We ran DFT-PBEsol on substitutional boron on the carbon site (site 5 of 6) in trigonal Ta$_{2}$TiSi$_{3}$C$_{6}$ (P3m1, no. 156) (site fraction 1/18) and found that its DOS within ~0.4 eV of E$_{F}$ is 0.318 states/eV per atom.

When a sheet of In2Ga2S3Te3 is calculated with HISS+SOC, the computed largest E$_{g}$ near the Fermi energy is 0.992 eV and the computed highest occupied to lowest unoccupied eigenvalue gap is 0.992 eV.

When a neutral Zn vacancy (site 2 of 3) in 6H-ZnS (P63mc) (36-atom cell) is calculated with DFT (LDA), the maximum spin magnetic moment on a single atom is 0.000 Bohr magnetons.

When tetragonal K$_{2}$TiSnO$_{6}$ (P4mm, no. 99) is calculated with DFT-r2SCAN, the unit-cell parameter a is 3.734 angstrom and the c is 11.32 angstrom.

We ran DFT-PBEsol on tetragonal ordered Sr$_{0.5}$Ca$_{0.5}$CuCl$_{4}$ (I422, no. 97) and found that its reflectivity at 589 nm is 12.08 %, its refractive index at 589 nm is 1.911, its optical extinction coefficient at a wavelength of 589 nm is 0.470, its refractive index at 193 nm is 2.498 and its optical extinction coefficient at a wavelength of 193 nm is 0.879.

When the tetragonal Zr$_{4}$RuRh (110) surface (P4/mmm, no. 123) (4.6-Å-thick slab) is calculated with rMS-RPBEl (remark: doubtful: it includes the strain energy of another functional's geometry), the E$_{surf}$ is 1.7 J/m².

We ran DFT-HSE06 on monoclinic VNbO$_{4}$ (C2/c, no. 15) and found that its computed electronic band gap is 2.1 eV.

When tetragonal NbRu$_{2}$RhAl$_{2}$ (P4mm, no. 99) is calculated with DFT (LDA), the DOS within ~0.4 eV of E$_{F}$ is 0.510 states/eV per atom.

When orthorhombic Sr$_{4}$MoAlO$_{8}$ (Cmmm, no. 65) is calculated with DFT-r2SCAN, the DOS within ~0.4 eV of E$_{F}$ is 0.170 states/eV per atom and the degree of spin polarisation around E$_{F}$ is 94.93 %.

When substitutional gallium on the antimony site (next to 6 Se) in rhombohedral Sb$_{2}$Se$_{2}$Te (R3m, no. 160) (site fraction 1/14) is calculated with PET-OMAD-S (machine-learned potential) (remark: doubtful: it includes the strain energy of another functional's geometry), the ΔE$_{sub}$ is -0.2 eV.

We ran r²SCAN+SOC on substitutional titanium on the yttrium site in orthorhombic YIrGa (Pnma, no. 62) (site fraction 1/8) and found that its DOS within ~0.4 eV of E$_{F}$ is 0.529 states/eV per atom.

When the rhombohedral Nb$_{2}$V$_{3}$Mo$_{2}$ (0001) surface (R$\bar{3}$m, no. 166) (18.7-Å-thick slab) is calculated with SOGGA, the electron work function is 3.9 eV.

When monoclinic Zn$_{3}$Al$_{2}$Si$_{3}$N$_{8}$ (Pm, no. 6) is calculated with PET-MAD-S 1.6 (machine-learned potential), the bulk modulus B is 172 GPa.

When rhombohedral Zr$_{2}$V$_{3}$Ir (R$\bar{3}$m, no. 166) is calculated with DFT (LDA), the ΔH$_{f}$ is -0.4 eV/atom.

When hexagonal Ni$_{6}$CoPt (P$\bar{6}$m2, no. 187) is calculated with BEEF-vdW, the average volume per atom is 12 Å³/atom.

We ran DFT-PBEsol on Ta substituting for Cu in L12 PdCu3 (Pm-3m) (1 in 24) and found that its ΔE$_{sub}$ is -0.4 eV.